According to harmonic transition-state theory on RPBE//rev-vdW-DF2, the decomposition of adsorbed Pt(acac)2 to adsorbed Pt(acac) and adsorbed acetylacetonate on Pt(111) (acac: acetylacetonate) (remark: DFT didn't follow the whole path; the saddle is mainly another motion than the bond's breaking; the reactant is unbound in this method, so this means little) has a log₁₀ of the forward rate constant k$_{f}$ (s⁻¹) at 200 °C of 8.4, a log₁₀ of the forward rate constant k$_{f}$ (s⁻¹) at 300 °C of 9.5 and a log₁₀ of the forward rate constant k$_{f}$ (s⁻¹) at 400 °C of 10.3. At the harmonic transition-state theory on rev-vdW-DF2 level, the bond scission of adsorbed CH$_{2}$CHCHCCH$_{2}$ that gives CH$_{2}$CCHCCH$_{2}$* and H* on molybdenum (111) (remark: this method missed its lab check on barriers) shows a log₁₀ of the forward rate constant k$_{f}$ (s⁻¹) at 200 °C of 9.5, a log₁₀ of the forward rate constant k$_{f}$ (s⁻¹) at 300 °C of 10.2, a log₁₀ of the forward rate constant k$_{f}$ (s⁻¹) at 400 °C of 10.6, a 300 °C reverse rate constant per site at unit coverages, log10(k/s⁻¹) of 7.1 and a common logarithm of the reaction probability per molecule striking the surface from the gas at 300 °C of 0.0. According to harmonic transition-state theory on rev-vdW-DF2, the reaction CH3CH(CH3)NC(CH2)NCH(CH3)CH3* → CH3CH(CH3)NCCH2* + CH3CH(CH3)N* on Si-terminated NiSi2(111) (remark: this method missed its lab check on barriers) has a log₁₀ of the forward rate constant k$_{f}$ (s⁻¹) at 200 °C of 3.5, a log₁₀ of the forward rate constant k$_{f}$ (s⁻¹) at 300 °C of 5.3, a log₁₀ of the forward rate constant k$_{f}$ (s⁻¹) at 400 °C of 6.5 and a 300 °C reverse rate constant per site at unit coverages, log10(k/s⁻¹) of 8.7. At the harmonic transition-state theory on RPBE//rev-vdW-DF2 level, *CHCHCHC + *O → *CCHCHC + *OH on Ni(111) shows a log10(k$_{f}$/s⁻¹) at 200 °C, per site at unit coverages of 1.2, a log10(k$_{f}$/s⁻¹) at 300 °C, per site at unit coverages of 3.4, a log10(k$_{f}$/s⁻¹) at 400 °C, per site at unit coverages of 5.0 and a 300 °C reverse rate constant per site at unit coverages, log10(k/s⁻¹) of 4.5. According to harmonic transition-state theory on RPBE//rev-vdW-DF2, the bond scission of adsorbed CH$_{3}$C(C)CHC(CH$_{3}$)CH$_{2}$O that gives CH$_{3}$C(C)CHC(CH$_{3}$)CHO* and H* on ruthenium (0001) has a log₁₀ of the forward rate constant k$_{f}$ (s⁻¹) at 200 °C of 7.5, a log₁₀ of the forward rate constant k$_{f}$ (s⁻¹) at 300 °C of 8.6, a log₁₀ of the forward rate constant k$_{f}$ (s⁻¹) at 400 °C of 9.3 and a 300 °C reverse rate constant per site at unit coverages, log10(k/s⁻¹) of 4.4. According to harmonic transition-state theory on optB88-vdW//rev-vdW-DF2, the reaction SiHI3* → SiHI2* + I* on Co/Si-terminated CoSi(100) (remark: the same calculation in rev-vdW-DF2 missed its lab check on barriers; an adsorbate has partly split; the barrier may be too low, as DFT didn't follow the whole path; it probably has a faster way to split) has a log₁₀ of the forward rate constant k$_{f}$ (s⁻¹) at 200 °C of 9.8, a log₁₀ of the forward rate constant k$_{f}$ (s⁻¹) at 300 °C of 10.2 and a log₁₀ of the forward rate constant k$_{f}$ (s⁻¹) at 400 °C of 10.6. According to harmonic transition-state theory on optB88-vdW//rev-vdW-DF2, the reaction cyclo[C(CH3)(SiI)CHCHCHCH]* → cyclo[C(CH3)(Si)CHCHCHCH]* + I* on Si-terminated PtSi(011) (axes b < a < c) (remark: the same calculation in rev-vdW-DF2 missed its lab check on barriers; the saddle has no imaginary mode on a rigid slab) has a log₁₀ of the forward rate constant k$_{f}$ (s⁻¹) at 200 °C of 11.7, a log₁₀ of the forward rate constant k$_{f}$ (s⁻¹) at 300 °C of 11.8, a log₁₀ of the forward rate constant k$_{f}$ (s⁻¹) at 400 °C of 11.9 and a 300 °C reverse rate constant per site at unit coverages, log10(k/s⁻¹) of 8.7. According to harmonic transition-state theory on rev-vdW-DF2, CH$_{3}$CH(CH$_{3}$)NCCH$_{3}$* dissociation to CH$_{3}$CH(CH$_{3}$)NCCH$_{2}$* + H* on the NiSi(111) surface exposing both Ni and Si (remark: this method missed its lab check on barriers) has a log₁₀ of the forward rate constant k$_{f}$ (s⁻¹) at 200 °C of 1.8, a log₁₀ of the forward rate constant k$_{f}$ (s⁻¹) at 300 °C of 3.7, a log₁₀ of the forward rate constant k$_{f}$ (s⁻¹) at 400 °C of 5.0 and a 300 °C reverse rate constant per site at unit coverages, log10(k/s⁻¹) of 3.5. At the harmonic transition-state theory on RPBE//rev-vdW-DF2 level, Al(CH$_{3}$)$_{3}$* + TiCl$_{4}$* -> Al(CH$_{3}$)$_{3}$Cl* + TiCl$_{3}$* on γ-TiAl(110) with Al termination (remark: only an estimate, as no saddle converged; further bonds break past the saddle) shows a log10(k$_{f}$/s⁻¹) at 200 °C, per site at unit coverages of -6.9, a log10(k$_{f}$/s⁻¹) at 300 °C, per site at unit coverages of -3.7 and a log10(k$_{f}$/s⁻¹) at 400 °C, per site at unit coverages of -1.4. At the harmonic transition-state theory on rev-vdW-DF2 level, *CH$_{3}$C(O)O + *O → *CH$_{2}$C(O)O + *OH on Rh(111) (remark: this method missed its lab check on barriers) shows a log10(k$_{f}$/s⁻¹) at 200 °C, per site at unit coverages of -5.9, a log10(k$_{f}$/s⁻¹) at 300 °C, per site at unit coverages of -2.8, a log10(k$_{f}$/s⁻¹) at 400 °C, per site at unit coverages of -0.6 and a 300 °C reverse rate constant per site at unit coverages, log10(k/s⁻¹) of 3.5. According to harmonic transition-state theory on optB88-vdW//rev-vdW-DF2, the reaction AlH3F* → AlH3* + F* on Al-terminated Al3Ta(110) (remark: the same calculation in rev-vdW-DF2 missed its lab check on barriers; only an estimate, as no saddle converged) has a log₁₀ of the forward rate constant k$_{f}$ (s⁻¹) at 200 °C of 11.0, a log₁₀ of the forward rate constant k$_{f}$ (s⁻¹) at 300 °C of 11.4, a log₁₀ of the forward rate constant k$_{f}$ (s⁻¹) at 400 °C of 11.7 and a 300 °C reverse rate constant per site at unit coverages, log10(k/s⁻¹) of 11.1. At the harmonic transition-state theory on r²SCAN+rVV10//rev-vdW-DF2 level, dissociation of adsorbed BBB into adsorbed B2 and an adsorbed B atom on Ni-terminated δ-Ni$_{2}$Si(100) (axes b < a < c) (remark: the same calculation in rev-vdW-DF2 missed its lab check on barriers; the saddle has no imaginary mode on a rigid slab; the surface itself rearranges) shows a log₁₀ of the forward rate constant k$_{f}$ (s⁻¹) at 200 °C of 6.1, a log₁₀ of the forward rate constant k$_{f}$ (s⁻¹) at 300 °C of 7.3, a log₁₀ of the forward rate constant k$_{f}$ (s⁻¹) at 400 °C of 8.1 and a 300 °C reverse rate constant per site at unit coverages, log10(k/s⁻¹) of 11.0. According to harmonic transition-state theory on r²SCAN+rVV10//rev-vdW-DF2, the reaction CF2O* → CFO* + F* on Cu(111) (remark: the same calculation in rev-vdW-DF2 missed its lab check on barriers) has a log₁₀ of the forward rate constant k$_{f}$ (s⁻¹) at 200 °C of 9.3, a log₁₀ of the forward rate constant k$_{f}$ (s⁻¹) at 300 °C of 9.6, a log₁₀ of the forward rate constant k$_{f}$ (s⁻¹) at 400 °C of 9.8, a 300 °C reverse rate constant per site at unit coverages, log10(k/s⁻¹) of 3.7 and a common logarithm of the reaction probability per molecule striking the surface from the gas at 300 °C of -3.3. At the harmonic transition-state theory on RPBE//rev-vdW-DF2 level, the bond scission of adsorbed IrO$_{3}$ that gives IrO$_{2}$* and O* on iridium (111) shows a log₁₀ of the forward rate constant k$_{f}$ (s⁻¹) at 200 °C of 8.2, a log₁₀ of the forward rate constant k$_{f}$ (s⁻¹) at 300 °C of 9.0, a log₁₀ of the forward rate constant k$_{f}$ (s⁻¹) at 400 °C of 9.6 and a 300 °C reverse rate constant per site at unit coverages, log10(k/s⁻¹) of 2.5. At the harmonic transition-state theory on RPBE//rev-vdW-DF2 level, the surface reaction between CoCl$_{2}$* and Si(CH$_{3}$)$_{3}$* giving CoCl* and SiCl(CH$_{3}$)$_{3}$* on cobalt (0001) (remark: the saddle is only one stage's, and another may be higher; DFT didn't follow the whole path) shows a log10(k$_{f}$/s⁻¹) at 200 °C, per site at unit coverages of -3.1, a log10(k$_{f}$/s⁻¹) at 300 °C, per site at unit coverages of -0.5, a log10(k$_{f}$/s⁻¹) at 400 °C, per site at unit coverages of 1.4 and a 300 °C reverse rate constant per site at unit coverages, log10(k/s⁻¹) of -0.2. According to harmonic transition-state theory on rev-vdW-DF2, Ta(NH$_{2}$)F$_{5}$* → Ta(NH$_{2}$)F$_{4}$* + F* on the N-terminated ε-TaN(10$\bar{1}$1) surface (remark: this method missed its lab check on barriers; a bond is so stretched that an adsorbate may be little more than its pieces; the path may not begin at the reactant's pose; the saddle is mainly another motion than the bond's breaking) has a log₁₀ of the forward rate constant k$_{f}$ (s⁻¹) at 200 °C of 11.5, a log₁₀ of the forward rate constant k$_{f}$ (s⁻¹) at 300 °C of 11.8 and a log₁₀ of the forward rate constant k$_{f}$ (s⁻¹) at 400 °C of 12.0.